Simulation summary

According to r²SCAN+rVV10, polar o-HfO2 co-doped on the cation sublattice with Mg (3.12%) and Mo (3.12%) (stress-free, single Hf30MgMoO64 special quasirandom structure, collective polarization reversal through the Pbcm intermediate with oxygen crossing the cation planes) (remark: not checked against measurements) has a polarization switching barrier of 160.0 meV per formula unit, an energy difference between the reversed and initial states at fixed dopant positions of -1.0 meV per formula unit and a c-axis spontaneous polarization, half the polarization change on switching of 69.0 μC/cm2.
At the r²SCAN level, the (Ge_Zr + Ti_Zr) complex in baddeleyite (ZrO2) (q = -2) (remark: such values missed their lab check) shows an O 1s BE shift vs. defect-free bulk in the initial-state approximation (single atom 2.9 Å from the defect centre, higher-valued of 2 environments at this distance) of -0.19 eV, an initial-state O 1s core-level binding energy shift relative to the pristine crystal for an atom 3.2 Å from the defect center of -0.74 eV, an initial-state O 1s core-level binding energy shift relative to the pristine crystal for an atom 3.6 Å from the defect center of -0.77 eV, an initial-state O 1s core-level binding energy shift relative to the pristine crystal for an atom 3.7 Å from the defect center of -0.42 eV, an initial-state O 1s core-level binding energy shift relative to the pristine crystal for an atom 3.9 Å from the defect center of -0.31 eV and an initial-state O 1s core-level binding energy shift relative to the pristine crystal for an atom 4.0 Å from the defect center of -0.74 eV.
At the BEEF-vdW on rev-vdW-DF2 geometries level, an ordered monolayer of the thiol C18H38S (R-SH → RS* + ½ H2, R = octadecyl) on bare W(110) (4.04 molecules per nm², 2 per cell) (remark: this kind of calculation missed its lab check; such changes were mostly too negative) shows a work function change upon coating of -2.08 eV.
At the ωB97M-V/SMD//B3LYP-D4 level, the third transition state in the aqueous cleavage of the Si-Si bond of Si(OH)3-SiH(SiH3)2 (a cluster model of silicon) by F⁻ (3 further explicit waters, etchant at 1 mol/L, associative path; at this point: H transfer) shows an IAO partial charge of the central Si of 1.96 e and an intrinsic atomic orbital (IAO) charge of the departing silicon of -0.21 e.
According to r²SCAN+rVV10, a ferroelectric o-phase (Pca21) ZrO2 (001) layer between two grounded Mo (110) contacts (8 cation planes thick, bcc Mo strained to fit the film, abrupt single-domain model, polarization counted from cubic fluorite, with 1/2 O removed and 1/2 F added for each outermost cation at its top interface, polarized away from the top interface, at the interface that the polarization points toward) (remark: not checked against measurements; the film reconstructed here) has an interfacial separation (outermost film cations to first electrode plane) of 2.57 angstrom, a rumpling of the electrode's first atomic plane of 0.31 angstrom, a net Bader charge on the half of the electrode adjacent to the interface of 0.44 e/nm², an average net Bader charge of the outermost O in the film of -1.26 e and a maximum height of the film's O atoms above its outermost cation plane of 1.12 angstrom.
According to r²SCAN with HSE06 band edges, the point defect N_i in GaAl3P4 (space group P-43m, no. 215) (chemically ordered alloy, growth conditions giving the lowest formation energy, Δμ(N) = -1.76 eV with respect to elemental N) (remark: a lower state may be missing; not checked against measurements) has an E_form at the VBM (q = +2) of 2.95 eV, an E_form at the VBM (q = +1) of 2.99 eV, an E_form at the VBM (q = 0) of 3.40 eV, an E_form at the VBM (q = -1) of 4.94 eV, an E_form at the VBM (q = -3) of 10.35 eV and a defect formation energy at mid-gap of 3.40 eV.
According to HSE06 on r²SCAN geometries, an O atom (bonded to 1 In and 3 Zn; 3.87 Å from the defect) at interstitial H (charge +1; as a hydroxyl; nearest metals Zn at 2.3 Å, Zn at 2.3 Å, Zn at 2.6 Å, Zn at 2.9 Å and In at 3.0 Å) in amorphous In-Zn oxide (In:Zn = 1:1) (remark: such values missed their lab check; a learned potential made the glass) has a nuclear quadrupole coupling constant C_Q of ¹⁷O of -2.68 MHz.
At the r²SCAN level, Ge-site As impurity at the 90-degree Shockley partial dislocation in Ge (space group Fd-3m, no. 227) (Burgers vector 1/6⟨112⟩, line along ⟨110⟩, glide plane (111), core structure: glide set, with the single-period reconstruction, one defect per 16.1 Å of line) (remark: not checked against measurements) shows a 0/-1 charge-state transition energy at the dislocation core, referenced to the bulk valence band edge of 0.06 eV.